Relaxed structures from a DFT study of Cl on Se's site next to interstitial H in ZnSe (F-43m)

They can include metastable forms and reference structures, such as a clean host or a free molecule. Learned potentials proposed many of the starting structures, and made any amorphous part.

A periodic cell (ClHSe127Zn128), relaxed in HSE06:
257
Lattice="-11.402 11.402 11.402 11.402 -11.402 11.402 11.402 11.402 -11.402" pbc="T T T"
Se 9.977 9.989 -9.969
Zn 11.403 8.566 -8.543
Se 9.973 7.136 -7.129
Zn 8.545 8.563 -5.709
Zn 8.546 14.242 -5.701
Se 7.114 7.139 -4.291
Se 12.828 7.133 -4.288
Se 9.972 9.99 -4.286
Se 7.12 12.825 -4.269
Zn 8.543 5.71 -2.877
Zn 14.259 5.708 -2.87
Zn 5.691 8.552 -2.853
Zn 11.405 8.571 -2.872
Zn 2.882 11.395 -2.807
Zn 8.546 11.398 -2.843
Zn 5.694 14.251 -2.846
Zn 2.85 17.103 -2.841
Se 7.114 4.287 -1.457
Se 12.833 4.282 -1.453
Se 9.966 7.151 -1.464
Se 1.435 4.277 -1.418
Se 4.278 7.123 -1.418
Se 15.673 7.123 -1.426
Se 1.43 9.972 -1.406
Se 7.124 9.966 -1.418
Se 4.295 12.83 -1.391
Se 1.45 15.703 -1.371
Zn 8.546 2.855 -0.054
Zn 14.298 2.859 -0.064
Zn 11.41 5.747 -0.064
Zn 0.002 0.002 -0.002
Zn 17.084 -0.005 0.01
Zn 19.951 2.848 -0.002
Zn 2.868 2.855 0.01
Zn 0.008 5.686 0.02
Zn 5.705 5.696 0.006
Zn 2.856 8.545 0.014
Zn 8.546 8.533 0.01
Zn -0.004 11.405 0.005
Zn 5.716 11.393 0.02
Zn 11.399 11.4 -0.002
Zn 2.864 14.252 0.03
Zn -0.001 17.117 0.03
Se 7.064 1.444 1.33
Se 12.889 1.406 1.33
Se 9.957 4.337 1.33
Se 15.641 -1.408 1.448
Se 1.431 1.427 1.421
Se 18.521 1.423 1.421
Se -1.427 4.263 1.433
Se 4.312 4.258 1.448
Se 15.674 4.273 1.416
Se 1.441 7.111 1.44
Se 7.143 7.09 1.448
Se 12.823 7.123 1.416
Se -1.42 9.973 1.437
Se 4.29 9.961 1.44
Se 9.974 9.97 1.421
Se 1.428 12.821 1.437
Se 7.138 12.828 1.433
Se -1.432 15.682 1.437
Se 4.29 15.684 1.442
Se 1.431 18.543 1.442
Zn 8.442 -0.109 2.578
Zn 11.51 2.959 2.579
Zn 5.718 -2.833 2.846
Zn 2.857 0.006 2.843
Zn 17.096 2.845 2.843
Zn 14.234 5.683 2.846
Zn 11.396 8.545 2.843
Zn 11.405 -2.791 2.899
Zn 17.075 -2.837 2.858
Zn 14.192 -0.004 2.899
Zn 19.947 0.006 2.853
Zn 0.005 2.845 2.853
Zn 5.76 2.854 2.899
Zn 8.547 5.641 2.9
Zn -2.852 5.687 2.859
Zn 2.877 5.688 2.858
Zn 0.01 8.543 2.854
Zn 5.714 8.525 2.858
Zn -2.853 11.4 2.853
Zn 2.859 11.391 2.854
Zn 8.557 11.396 2.853
Zn 0.002 14.255 2.853
Zn 5.715 14.254 2.859
Zn 2.862 17.115 2.856
Cl 9.977 1.424 3.538
Se 4.293 -4.258 4.272
Se 9.977 -4.268 4.273
Se 15.618 -4.217 4.293
Se 1.432 -1.413 4.277
Se 7.165 -1.386 4.252
Se 18.516 -1.415 4.275
Se -1.426 1.425 4.275
Se 4.283 1.426 4.273
Se 15.669 1.424 4.273
Se 12.787 4.236 4.252
Se 1.436 4.266 4.275
Se 18.52 4.263 4.277
Se -1.423 7.117 4.273
Se 4.334 7.067 4.293
Se 9.975 7.118 4.273
Se 15.659 7.108 4.272
Se 1.446 9.955 4.28
Se 7.136 9.965 4.275
Se 12.814 9.969 4.277
Se -1.426 12.827 4.275
Se 4.285 12.824 4.273
Se 1.431 15.685 4.272
Se 12.658 -1.257 4.376
Se 7.294 4.107 4.376
Zn 5.707 -5.696 5.697
Zn 11.397 -5.691 5.708
Zn 17.065 -5.663 5.688
Zn 8.55 -2.858 5.695
Zn 2.855 -2.844 5.697
Zn 14.153 -2.752 5.686
Zn 0.004 0.01 5.701
Zn 5.693 0 5.695
Zn 17.092 0.004 5.708
Zn 2.86 2.846 5.708
Zn 14.259 2.851 5.695
Zn 5.799 5.603 5.686
Zn 0.006 5.689 5.693
Zn 11.402 5.709 5.695
Zn 17.098 5.695 5.697
Zn -2.852 8.544 5.691
Zn 2.888 8.514 5.688
Zn 8.555 8.542 5.708
Zn 14.246 8.547 5.697
Zn 0.009 11.393 5.688
Zn 5.712 11.396 5.693
Zn 11.391 11.397 5.701
Zn -2.861 14.262 5.688
Zn 2.857 14.253 5.691
Zn 0 17.11 5.691
Zn 11.181 0.221 5.989
Zn 8.771 2.63 5.99
H 9.976 1.426 6.155
Se 9.979 -7.12 7.133
Se 7.122 -4.272 7.127
Se 12.822 -4.264 7.129
Se 4.279 -1.429 7.127
Se 15.665 -1.421 7.129
Se 1.43 1.428 7.133
Se -1.421 4.263 7.116
Se 4.287 4.271 7.129
Se 15.673 4.28 7.127
Se -4.278 7.119 7.114
Se 1.437 7.113 7.111
Se 7.13 7.114 7.129
Se 12.831 7.122 7.127
Se -1.424 9.971 7.11
Se 4.288 9.965 7.111
Se 9.974 9.971 7.133
Se -4.282 12.83 7.11
Se 1.43 12.825 7.11
Se 7.139 12.823 7.116
Se -1.428 15.684 7.11
Se 4.282 15.679 7.114
Se 9.927 -1.497 7.21
Se 7.054 1.377 7.21
Se 12.898 1.474 7.21
Se 10.025 4.348 7.21
Zn 14.252 -5.692 8.549
Zn -2.854 5.682 8.53
Zn 2.859 5.701 8.549
Zn -5.709 8.545 8.532
Zn 0.008 8.542 8.525
Zn 5.701 8.542 8.549
Zn -2.856 11.397 8.526
Zn 2.859 11.394 8.525
Zn -5.711 14.261 8.525
Zn 0.004 14.258 8.526
Zn 5.72 14.256 8.53
Zn 11.405 -8.547 8.559
Zn 8.553 -5.694 8.556
Zn 5.7 -2.851 8.562
Zn 11.408 -2.882 8.595
Zn 2.856 0.002 8.556
Zn 8.515 -0.036 8.603
Zn 0.004 2.854 8.559
Zn 5.668 2.858 8.595
Zn 11.438 2.887 8.603
Zn 8.544 5.734 8.595
Zn 11.4 8.545 8.556
Zn 8.547 11.397 8.559
Se -1.416 7.102 9.938
Se -4.283 9.97 9.949
Se 1.436 9.965 9.945
Se -7.151 12.837 9.938
Se -1.426 12.827 9.943
Se 4.3 12.817 9.938
Se 9.976 -9.977 9.976
Se 7.126 -7.125 9.974
Se 9.974 -4.296 10.011
Se 7.101 -1.45 10.031
Se 1.426 -1.425 9.974
Se -1.426 1.425 9.977
Se 4.255 1.423 10.011
Se 9.976 1.425 9.976
Se -4.277 4.276 9.974
Se 1.426 4.287 9.984
Se 7.12 4.281 9.996
Se -7.123 7.13 9.976
Se 4.272 7.13 9.984
Se 9.979 7.147 10.011
Se 7.115 9.975 9.984
Zn -2.86 8.506 11.338
Zn -5.747 11.393 11.338
Zn 0.004 11.397 11.348
Zn 5.701 -5.701 11.401
Zn 2.85 -2.85 11.401
Zn 8.551 -2.865 11.432
Zn 5.686 0 11.432
Zn 8.554 2.847 11.407
Zn -2.849 2.853 11.4
Zn 2.834 2.859 11.422
Zn -5.702 5.701 11.401
Zn 0.004 5.719 11.412
Zn 5.694 5.707 11.416
Zn -8.552 8.551 11.401
Zn 2.845 8.557 11.408
Zn 8.542 8.567 11.422
Se -1.407 9.915 12.732
Se 7.119 -4.29 12.844
Se 4.261 -1.432 12.844
Se 1.412 1.424 12.835
Se 7.122 1.431 12.839
Se -1.424 4.282 12.823
Se 4.26 4.292 12.842
Se -4.273 7.13 12.818
Se 7.11 7.141 12.842
Se -7.123 9.98 12.818
Se 1.407 7.163 12.85
Zn -2.845 5.708 14.246
Zn 5.688 -2.863 14.258
Zn 2.835 -0.001 14.261
Zn -0.007 2.857 14.255
Zn 5.692 2.861 14.256
Zn 2.836 5.728 14.26
Zn 8.54 5.71 14.256
Se 7.119 -1.432 15.674
Se -1.426 1.425 15.677
Se 4.265 1.428 15.675
Se -4.264 4.283 15.679
Se 1.414 4.287 15.677
Se 7.104 4.297 15.682
Zn 5.693 -0.001 17.093
Zn -2.841 2.855 17.103
Zn 2.838 2.857 17.095
Se 4.268 -1.427 18.516
Se 1.411 1.43 18.518
Se 4.262 4.288 18.514
Zn 2.831 -0.003 19.932
Se 1.425 -1.426 21.376

A periodic cell (ClHSe127Zn128), relaxed in DD-r2SCAN (15.6% exact exchange):
257
Lattice="-11.3277 11.3277 11.3277 11.3277 -11.3277 11.3277 11.3277 11.3277 -11.3277" pbc="T T T"
Se 9.913 9.924 -9.903
Zn 11.329 8.51 -8.487
Se 9.908 7.089 -7.082
Zn 8.49 8.507 -5.671
Zn 5.654 11.331 -5.656
Zn 8.491 14.149 -5.662
Se 7.068 7.092 -4.262
Se 12.745 7.086 -4.259
Se 9.907 9.925 -4.257
Se 7.074 12.741 -4.24
Se 4.244 15.58 -4.245
Zn 8.487 5.673 -2.858
Zn 14.166 5.67 -2.851
Zn 11.331 8.515 -2.853
Zn 2.832 5.673 -2.834
Zn 5.654 8.496 -2.834
Zn 2.864 11.32 -2.788
Zn 8.491 11.323 -2.824
Zn 5.657 14.158 -2.826
Zn 2.832 16.992 -2.82
Se 9.901 7.104 -1.454
Se 1.427 4.249 -1.408
Se 7.068 4.259 -1.447
Se 12.749 4.254 -1.443
Se 4.251 7.076 -1.408
Se 15.571 7.075 -1.415
Se 1.421 9.906 -1.396
Se 7.078 9.9 -1.408
Se 4.268 12.746 -1.381
Se 1.441 15.6 -1.361
Zn 8.491 2.837 -0.053
Zn 14.205 2.84 -0.063
Zn 11.336 5.709 -0.063
Zn 0.002 0.002 -0.001
Zn 16.972 -0.005 0.011
Zn 2.851 2.837 0.011
Zn 19.821 2.83 -0.001
Zn 0.009 5.648 0.021
Zn 5.669 5.658 0.006
Zn 2.838 8.489 0.015
Zn 8.49 8.477 0.011
Zn -0.004 11.332 0.003
Zn 5.679 11.318 0.021
Zn 11.325 11.325 -0.001
Zn 2.846 14.159 0.031
Zn 0 17.006 0.031
Se 7.019 1.435 1.323
Se 12.804 1.397 1.324
Se 9.893 4.308 1.323
Se 15.538 -1.399 1.44
Se 1.422 1.418 1.412
Se 18.401 1.414 1.412
Se -1.417 4.235 1.425
Se 4.285 4.23 1.44
Se 15.571 4.244 1.409
Se 7.097 7.042 1.44
Se 1.432 7.065 1.431
Se 12.74 7.075 1.409
Se -1.41 9.908 1.427
Se 4.263 9.895 1.431
Se 9.909 9.905 1.412
Se 1.419 12.737 1.427
Se 7.092 12.745 1.425
Se -1.422 15.579 1.428
Se 4.263 15.582 1.434
Se 1.422 18.422 1.434
Zn 8.387 -0.109 2.566
Zn 11.436 2.941 2.566
Zn 5.683 -2.812 2.83
Zn 16.965 -2.819 2.841
Zn 2.838 0.006 2.826
Zn 19.817 0.006 2.836
Zn 0.006 2.826 2.835
Zn 16.985 2.826 2.826
Zn -2.833 5.649 2.841
Zn 14.14 5.644 2.83
Zn 2.859 5.65 2.841
Zn 0.01 8.487 2.836
Zn 5.677 8.469 2.841
Zn 11.321 8.489 2.826
Zn -2.835 11.325 2.835
Zn 2.84 11.317 2.836
Zn 8.502 11.321 2.835
Zn 0.002 14.162 2.835
Zn 5.678 14.16 2.841
Zn 2.845 17.004 2.839
Zn 11.331 -2.772 2.882
Zn 14.1 -0.004 2.882
Zn 5.724 2.836 2.882
Zn 8.492 5.604 2.882
Cl 9.911 1.416 3.53
Se 4.266 -4.229 4.246
Se 9.913 -4.241 4.245
Se 7.121 -1.375 4.23
Se 18.396 -1.406 4.248
Se -1.416 1.416 4.248
Se 4.255 1.417 4.245
Se 15.568 1.415 4.245
Se 1.427 4.237 4.248
Se 12.702 4.206 4.23
Se -1.413 7.07 4.246
Se 9.91 7.072 4.245
Se 15.557 7.061 4.246
Se 7.09 9.9 4.248
Se -1.416 12.743 4.248
Se 4.257 12.74 4.246
Se 1.423 15.582 4.245
Se 15.515 -4.187 4.266
Se 1.423 -1.404 4.25
Se 12.572 -1.245 4.348
Se 7.251 4.076 4.348
Se 18.4 4.235 4.25
Se 4.308 7.019 4.266
Se 1.438 9.889 4.253
Se 12.731 9.904 4.25
Zn 14.059 -2.732 5.649
Zn 5.764 5.563 5.649
Zn 5.669 -5.66 5.661
Zn 11.324 -5.654 5.672
Zn 16.953 -5.625 5.651
Zn 2.836 -2.826 5.661
Zn 8.496 -2.841 5.66
Zn 0.005 0.01 5.665
Zn 5.654 0 5.66
Zn 2.841 2.828 5.672
Zn 14.169 2.831 5.66
Zn 0.006 5.652 5.657
Zn 11.327 5.673 5.66
Zn 16.987 5.658 5.661
Zn -2.833 8.489 5.654
Zn 2.871 8.457 5.651
Zn 8.499 8.486 5.672
Zn 14.154 8.491 5.661
Zn 0.009 11.318 5.651
Zn 5.675 11.322 5.657
Zn 11.317 11.323 5.665
Zn -2.842 14.169 5.651
Zn 2.839 14.16 5.654
Zn 0 16.998 5.654
Zn 11.102 0.225 5.945
Zn 8.721 2.606 5.945
H 9.912 1.416 6.142
Se 9.914 -7.074 7.088
Se 7.075 -4.245 7.083
Se 12.739 -4.236 7.083
Se 4.251 -1.421 7.083
Se 15.563 -1.412 7.083
Se 1.422 1.418 7.088
Se -1.412 4.234 7.071
Se 4.26 4.243 7.083
Se -4.25 7.073 7.069
Se 1.428 7.067 7.065
Se 7.084 7.067 7.083
Se 12.748 7.076 7.082
Se -1.414 9.906 7.065
Se 4.261 9.899 7.065
Se 9.909 9.905 7.088
Se -4.253 12.746 7.064
Se 1.421 12.741 7.064
Se 7.093 12.739 7.071
Se -1.419 15.581 7.064
Se 4.254 15.577 7.069
Se 9.865 -1.488 7.162
Se 7.008 1.369 7.162
Se 12.815 1.463 7.162
Se 9.959 4.32 7.162
Zn 11.332 -8.491 8.504
Zn 8.497 -5.657 8.502
Zn 11.335 -2.864 8.539
Zn 5.663 -2.833 8.508
Zn 2.838 0.001 8.502
Zn 8.459 -0.037 8.545
Zn 0.005 2.836 8.504
Zn 5.632 2.839 8.539
Zn 11.365 2.869 8.545
Zn -2.836 5.644 8.475
Zn 2.841 5.663 8.494
Zn 8.488 5.696 8.539
Zn -5.671 8.489 8.477
Zn 0.008 8.486 8.469
Zn 5.664 8.486 8.494
Zn 11.326 8.489 8.502
Zn -2.837 11.323 8.471
Zn 2.841 11.319 8.469
Zn 8.491 11.322 8.504
Zn -5.673 14.168 8.469
Zn 0.004 14.164 8.471
Zn 5.683 14.163 8.475
Se 9.912 -9.912 9.912
Se 7.079 -7.079 9.911
Se 9.909 -4.268 9.947
Se 1.417 -1.417 9.911
Se -1.416 1.416 9.912
Se 4.228 1.414 9.947
Se 9.912 1.416 9.909
Se -4.249 4.248 9.911
Se 1.418 4.259 9.92
Se 7.074 4.253 9.932
Se -7.076 7.084 9.913
Se -1.406 7.055 9.874
Se 4.244 7.083 9.92
Se 9.914 7.1 9.947
Se -9.911 9.91 9.911
Se -4.254 9.905 9.885
Se 1.427 9.9 9.881
Se 7.068 9.91 9.92
Se -1.416 12.743 9.88
Se 4.272 12.733 9.874
Se -7.104 12.754 9.874
Se 7.055 -1.441 9.967
Zn 5.663 -5.664 11.329
Zn 2.832 -2.833 11.329
Zn -2.83 2.834 11.327
Zn 2.816 2.841 11.349
Zn 8.5 2.828 11.331
Zn -5.664 5.664 11.329
Zn 0.005 5.682 11.339
Zn 5.657 5.67 11.342
Zn -8.495 8.496 11.329
Zn -2.841 8.45 11.265
Zn 2.827 8.501 11.334
Zn 8.486 8.511 11.349
Zn -5.709 11.319 11.265
Zn 0.005 11.323 11.275
Zn 8.496 -2.847 11.359
Zn 5.649 0 11.359
Se -1.414 4.254 12.74
Se -4.244 7.084 12.737
Se -7.075 9.915 12.737
Se -1.397 9.851 12.651
Se 7.073 -4.263 12.761
Se 4.233 -1.423 12.761
Se 1.403 1.415 12.752
Se 7.076 1.422 12.755
Se 4.233 4.264 12.759
Se 1.398 7.117 12.768
Se 7.064 7.094 12.759
Zn 5.651 -2.845 14.166
Zn 2.817 -0.001 14.169
Zn -0.006 2.838 14.163
Zn 5.655 2.842 14.164
Zn -2.826 5.67 14.154
Zn 2.818 5.69 14.168
Zn 8.485 5.672 14.164
Se 7.073 -1.423 15.573
Se -1.416 1.416 15.576
Se 4.238 1.419 15.574
Se -4.236 4.255 15.578
Se 1.406 4.259 15.575
Se 7.057 4.27 15.581
Zn 5.657 -0.001 16.982
Zn -2.822 2.836 16.993
Zn 2.82 2.838 16.984
Se 4.241 -1.418 18.396
Se 1.402 1.42 18.398
Se 4.235 4.26 18.393
Zn 2.812 -0.004 19.803

A periodic cell (ClHSe127Zn128), relaxed in r2SCAN:
257
Lattice="-11.333 11.333 11.333 11.333 -11.333 11.333 11.333 11.333 -11.333" pbc="T T T"
Se 9.917 9.929 -9.908
Zn 11.334 8.514 -8.49
Se 9.913 7.092 -7.085
Zn 8.494 8.511 -5.674
Zn 5.657 11.337 -5.658
Zn 8.495 14.155 -5.665
Se 7.071 7.096 -4.264
Se 12.751 7.09 -4.261
Se 9.912 9.929 -4.259
Se 7.077 12.747 -4.242
Se 4.246 15.587 -4.247
Zn 8.491 5.675 -2.86
Zn 14.173 5.673 -2.852
Zn 11.336 8.519 -2.854
Zn 2.833 5.675 -2.835
Zn 5.657 8.5 -2.835
Zn 2.865 11.325 -2.79
Zn 8.495 11.329 -2.825
Zn 5.659 14.164 -2.827
Zn 2.834 17 -2.822
Se 9.906 7.107 -1.455
Se 1.428 4.251 -1.408
Se 7.071 4.261 -1.448
Se 12.755 4.256 -1.443
Se 4.253 7.08 -1.409
Se 15.578 7.079 -1.416
Se 1.422 9.911 -1.397
Se 7.081 9.905 -1.408
Se 4.27 12.751 -1.381
Se 1.442 15.608 -1.361
Zn 8.495 2.838 -0.053
Zn 14.212 2.842 -0.063
Zn 11.342 5.712 -0.063
Zn 0.002 0.002 -0.001
Zn 16.98 -0.005 0.011
Zn 2.852 2.838 0.011
Zn 19.83 2.831 -0.001
Zn 0.009 5.651 0.021
Zn 5.671 5.661 0.006
Zn 2.839 8.493 0.014
Zn 8.494 8.48 0.011
Zn -0.005 11.337 0.003
Zn 5.682 11.324 0.021
Zn 11.331 11.33 -0.001
Zn 2.848 14.166 0.031
Zn -0.001 17.014 0.031
Se 7.021 1.436 1.324
Se 12.811 1.397 1.324
Se 9.896 4.311 1.324
Se 15.545 -1.399 1.441
Se 1.423 1.418 1.412
Se 18.41 1.414 1.412
Se -1.418 4.237 1.425
Se 4.287 4.232 1.441
Se 15.578 4.246 1.41
Se 7.1 7.046 1.441
Se 1.432 7.068 1.432
Se 12.746 7.078 1.41
Se -1.411 9.913 1.428
Se 4.264 9.9 1.432
Se 9.914 9.91 1.412
Se 1.42 12.743 1.428
Se 7.096 12.751 1.425
Se -1.423 15.586 1.428
Se 4.265 15.589 1.435
Se 1.423 18.431 1.434
Zn 8.39 -0.11 2.565
Zn 11.442 2.943 2.565
Zn 5.687 -2.813 2.832
Zn 16.973 -2.82 2.842
Zn 2.839 0.006 2.827
Zn 19.827 0.006 2.837
Zn 0.006 2.827 2.837
Zn 16.993 2.827 2.827
Zn 14.145 5.645 2.832
Zn -2.835 5.651 2.843
Zn 2.86 5.653 2.842
Zn 0.01 8.491 2.837
Zn 5.68 8.473 2.842
Zn 11.327 8.493 2.827
Zn -2.836 11.33 2.836
Zn 2.841 11.322 2.837
Zn 8.506 11.327 2.837
Zn 0.002 14.168 2.836
Zn 5.681 14.167 2.843
Zn 2.846 17.012 2.84
Zn 11.338 -2.773 2.884
Zn 14.106 -0.005 2.884
Zn 5.727 2.838 2.884
Zn 8.494 5.606 2.884
Cl 9.916 1.416 3.531
Se 4.269 -4.231 4.248
Se 9.917 -4.243 4.247
Se 7.125 -1.375 4.232
Se 18.405 -1.407 4.249
Se 4.257 1.418 4.247
Se 15.576 1.415 4.247
Se 1.427 4.24 4.249
Se 12.707 4.207 4.232
Se -1.414 7.074 4.248
Se 9.915 7.076 4.247
Se 15.563 7.064 4.248
Se 7.093 9.905 4.249
Se 4.259 12.746 4.248
Se 1.424 15.59 4.247
Se 15.522 -4.189 4.268
Se 1.424 -1.404 4.253
Se -1.417 1.416 4.25
Se 18.408 4.237 4.253
Se 4.311 7.022 4.268
Se 1.439 9.894 4.255
Se 12.737 9.909 4.253
Se -1.417 12.749 4.25
Se 12.577 -1.244 4.352
Se 7.255 4.077 4.352
Zn 5.672 -5.662 5.663
Zn 11.329 -5.657 5.675
Zn 16.96 -5.628 5.654
Zn 2.838 -2.828 5.663
Zn 8.5 -2.843 5.663
Zn 14.065 -2.732 5.651
Zn 0.005 0.01 5.668
Zn 5.657 0 5.663
Zn 2.843 2.829 5.675
Zn 14.176 2.833 5.663
Zn 5.767 5.565 5.651
Zn 0.006 5.655 5.659
Zn 11.333 5.676 5.662
Zn 16.995 5.66 5.663
Zn -2.834 8.493 5.657
Zn 2.872 8.46 5.654
Zn 8.503 8.49 5.675
Zn 14.16 8.495 5.663
Zn 0.01 11.323 5.653
Zn 5.678 11.327 5.659
Zn 11.322 11.328 5.668
Zn -2.843 14.176 5.653
Zn 2.84 14.167 5.657
Zn 0 17.006 5.657
Zn 11.105 0.228 5.948
Zn 8.728 2.605 5.948
H 9.916 1.416 6.144
Se 9.919 -7.077 7.092
Se 7.078 -4.247 7.086
Se 12.745 -4.238 7.086
Se 4.253 -1.422 7.086
Se 15.571 -1.413 7.086
Se 1.422 1.419 7.091
Se -1.412 4.236 7.074
Se 4.262 4.246 7.086
Se -4.251 7.076 7.072
Se 1.428 7.07 7.069
Se 7.087 7.071 7.086
Se 12.754 7.079 7.086
Se -1.415 9.911 7.068
Se 4.263 9.904 7.069
Se 9.914 9.91 7.092
Se 1.422 12.747 7.068
Se 7.096 12.745 7.074
Se -4.255 12.752 7.068
Se -1.419 15.588 7.068
Se 4.256 15.584 7.072
Se 9.869 -1.489 7.165
Se 7.011 1.369 7.165
Se 12.821 1.464 7.165
Se 9.964 4.322 7.165
Zn 11.337 -8.495 8.508
Zn 8.501 -5.66 8.506
Zn 11.34 -2.866 8.543
Zn 5.666 -2.834 8.512
Zn 2.84 0.002 8.506
Zn 8.462 -0.038 8.55
Zn 0.005 2.837 8.508
Zn 5.634 2.84 8.543
Zn 11.371 2.871 8.55
Zn -2.837 5.647 8.479
Zn 2.842 5.666 8.498
Zn 8.492 5.698 8.543
Zn -5.673 8.493 8.481
Zn 0.008 8.491 8.473
Zn 5.666 8.49 8.498
Zn 11.331 8.493 8.506
Zn -2.838 11.328 8.475
Zn 2.842 11.325 8.474
Zn 8.495 11.328 8.508
Zn -5.676 14.174 8.473
Zn 0.005 14.171 8.475
Zn 5.686 14.17 8.479
Se 9.916 -9.917 9.917
Se 7.082 -7.082 9.915
Se 1.418 -1.417 9.915
Se -1.417 1.416 9.917
Se 9.916 1.416 9.912
Se -4.251 4.25 9.915
Se 1.418 4.261 9.925
Se 7.078 4.255 9.936
Se -7.079 7.087 9.917
Se -1.407 7.058 9.878
Se 4.246 7.086 9.924
Se -9.916 9.915 9.915
Se -4.256 9.91 9.89
Se 1.428 9.905 9.885
Se 7.071 9.914 9.925
Se -1.417 12.749 9.885
Se 4.274 12.739 9.878
Se -7.108 12.759 9.878
Se 9.914 -4.27 9.952
Se 7.058 -1.442 9.972
Se 4.23 1.414 9.952
Se 9.918 7.103 9.952
Zn 5.666 -5.667 11.334
Zn 2.833 -2.834 11.334
Zn -2.831 2.835 11.332
Zn 8.504 2.829 11.336
Zn -5.667 5.667 11.334
Zn 0.005 5.685 11.344
Zn 5.66 5.672 11.347
Zn -8.499 8.5 11.334
Zn -2.842 8.454 11.27
Zn 2.828 8.504 11.339
Zn -5.712 11.324 11.27
Zn 0.005 11.328 11.281
Zn 8.5 -2.848 11.364
Zn 5.652 0 11.364
Zn 2.818 2.842 11.354
Zn 8.49 8.515 11.354
Se -1.415 4.256 12.745
Se -4.247 7.088 12.743
Se -7.079 9.92 12.743
Se -1.397 9.855 12.657
Se 7.076 -4.265 12.768
Se 4.235 -1.424 12.768
Se 1.404 1.415 12.758
Se 7.08 1.422 12.761
Se 4.235 4.266 12.765
Se 1.399 7.12 12.774
Se 7.067 7.098 12.765
Zn 5.653 -2.847 14.173
Zn 2.818 -0.002 14.176
Zn -0.006 2.839 14.17
Zn 5.658 2.843 14.17
Zn -2.827 5.673 14.16
Zn 2.82 5.693 14.175
Zn 8.489 5.675 14.17
Se 7.076 -1.424 15.58
Se -1.417 1.416 15.583
Se 4.24 1.419 15.581
Se -4.237 4.257 15.586
Se 1.406 4.261 15.583
Se 7.061 4.272 15.588
Zn 5.659 -0.001 16.99
Zn -2.823 2.838 17.001
Zn 2.821 2.839 16.992
Se 4.243 -1.418 18.405
Se 1.403 1.421 18.407
Se 4.237 4.262 18.402
Zn 2.814 -0.004 19.812
